Task: estimate the r2SCAN result for Rh migration by the interstitial mechanism in IrO2 in P42/mnm.
Answer: Bader charge of Rh in the lowest-energy configuration 0.89 e, μ(Rh) in the lowest-energy state 0 μ_B, defect-induced volume change upon relaxation, lowest-energy state 13.6 Å3, closest Rh-O contact in the lowest-energy structure 2.03 Å and closest Rh-Ir contact in the lowest-energy structure 2.49 Å

Q: What does r2SCAN give for interstitial rhodium (Rh_{i}) diffusion in orthorhombic molybdenum hemicarbide in Pbcn (a < c < b)?
A: The Bader charge of Rh in the lowest-energy configuration is -0.58 e, the μ(Rh) in the lowest-energy state is 0 μ_B, the defect-induced volume change upon relaxation, lowest-energy state is 16.3 Å3, the closest Rh-Mo contact in the lowest-energy structure is 2.27 Å and the closest Rh-C contact in the lowest-energy structure is 2.37 Å.

Q: What does r2SCAN give for an extra Rh atom in amorphous Si2N2O (charge +1, mean over cells' lowest sites) (remark: a learned potential made the glass; the guest binds to a flaw of the glass in some cells)?
A: The net atomic charge of Rh from Bader analysis is 0.35 e and the total magnetic moment is 1.3 μ_B.

Q: What does r2SCAN give for Rh_{Nb} in trigonal niobium subnitride in P-31m?
A: The q_Bader(Rh) is -0.46 e, the local magnetic moment on Rh is 0 μ_B, the relaxation volume is -1.7 Å3 and the nearest Rh–N separation is 2.08 Å.